DFT results

- VFeP (Pnma, no. 62): HSE03 calculated E_gap 0.0 eV
- AgInSeTe (R3m): HSE06 calculated E_gap 0.0 eV
- CdSiN2 (I-42d, no. 122), (110)-oriented surface, 10.1 Å thick film: HSE06 calculated E_gap 2.6 eV
- BaO, (10-10) film, about 8 Å thick, with Pb for the outermost Ba: HSE06 calculated E_gap 2.3 eV
- Ag4Cu, slab cut parallel to the (0001) plane, around 11 Å thick, {111} surface in the parent cubic setting: HSE06 calculated E_gap 0.0 eV
- TiNb2Ru3 (P-3m1, no. 164), (10-10)-oriented surface, 11.4 Å thick film: vdW-DF3-opt2 calculated E_gap 0.0 eV
- In3Al2P3Sb2 (Cm, no. 8), (010)-oriented surface, 8.4 Å thick film: HSEsol calculated E_gap 1.7 eV
- MgRh2 (P63/mmc), (10-10) surface, 4.4 Å film: r2SCAN+rVV10 calculated E_gap 0.0 eV